DFT results

| Crystal | Space group | Method | Result |
|---|---|---|---|
| La2Cu4ZnSn | P-3m1, no. 164 | r2SCAN meta-GGA | interband contribution to ε_2 at 3 eV 10; interband contribution to ε_2 at 5 eV 7.0 |
| Mg3Ag4Ga | R-3m, no. 166 | r2SCAN meta-GGA | interband contribution to ε_2 at 0.5 eV 52; interband contribution to ε_2 at 0.75 eV 25; interband contribution to ε_2 at 1 eV 16; interband contribution to ε_2 at 1.25 eV 9.7; interband contribution to ε_2 at 1.5 eV 12; interband contribution to ε_2 at 2 eV 21 |
| YOsGeSi | P21/m, no. 11 | r2SCAN meta-GGA | interband contribution to ε_2 at 3 eV 14; interband contribution to ε_2 at 5 eV 11 |
| Cu2PtGa | P21/m | r2SCAN meta-GGA | interband contribution to ε_2 at 3 eV 12; interband contribution to ε_2 at 5 eV 7.2 |
| Co2ZrGe | Fm-3m, no. 225 | r2SCAN meta-GGA | interband contribution to ε_2 at 0.5 eV 8.4; interband contribution to ε_2 at 0.75 eV 6.9; interband contribution to ε_2 at 1 eV 8.7; interband contribution to ε_2 at 1.25 eV 8.7; interband contribution to ε_2 at 1.5 eV 7.7; interband contribution to ε_2 at 2 eV 13 |
| Pd5PtSn4 | Immm, no. 71 | r2SCAN meta-GGA | interband contribution to ε_2 at 3 eV 12; interband contribution to ε_2 at 5 eV 7.4 |
| Ta2Ni3Pd4 | C2/m, no. 12 | r2SCAN meta-GGA | interband contribution to ε_2 at 3 eV 24; interband contribution to ε_2 at 5 eV 8.7 |
| WCo3Ni4 | I4/mmm, no. 139 | r2SCAN meta-GGA | interband contribution to ε_2 at 0.5 eV 46; interband contribution to ε_2 at 0.75 eV 40; interband contribution to ε_2 at 1 eV 42; interband contribution to ε_2 at 1.25 eV 55; interband contribution to ε_2 at 1.5 eV 52; interband contribution to ε_2 at 2 eV 40 |
| LaScCu3 | Cmcm, no. 63 | r2SCAN meta-GGA | interband contribution to ε_2 at 3 eV 9.6; interband contribution to ε_2 at 5 eV 5.0 |
| Pd8Ga2Te | C2/m | r2SCAN meta-GGA | interband contribution to ε_2 at 3 eV 11; interband contribution to ε_2 at 5 eV 5.9 |
| Mg5Zr3 | P4/mmm | r2SCAN meta-GGA | interband contribution to ε_2 at 3 eV 7.4; interband contribution to ε_2 at 5 eV 4.0 |
| ScHfAl2 | Cmmm, no. 65 | r2SCAN meta-GGA | interband contribution to ε_2 at 3 eV 13; interband contribution to ε_2 at 5 eV 9.2 |